DFT results

wurtzite GaN (space group P63mc), Fe on Ga's site next to a vacancy of Ga, charge -3, spin 5/2, about C1 symmetry, nucleus: Ga with 4 N at 1.92 to 1.96 Å, 3.2 Å from the atom with the most spin, the lower in isotropic coupling's size of 2 such / HSE06 (remark: the isotropic part lacks core polarization) / ⁶⁹Ga principal hyperfine coupling constant (smallest in magnitude) 4.87 MHz / ⁶⁹Ga principal hyperfine coupling constant (second largest in magnitude) 5.64 MHz / ⁶⁹Ga principal hyperfine coupling constant (largest in magnitude) 7.83 MHz
Ir (space group Fm-3m), free-standing 1.78 nm thick (111) film, 8 atomic layers, with 7.8 N atoms/nm² adsorbed in an ordered layer on the top face, 300 K, current along [1-21] / r2SCAN (remark: not checked against measurements; the adsorbed layer is unstable against desorbing as molecules) / G_ball/W 33.7 G₀/nm / Sharvin conductance per unit area 1.47 ×10¹⁵ S/m² / ballistic G/A as a fraction of the bulk value 0.738 / electrical conductivity normalized to the bulk value for the same constant relaxation time 0.550 / ballistic conductance relative to the clean film along the same crystal direction 0.873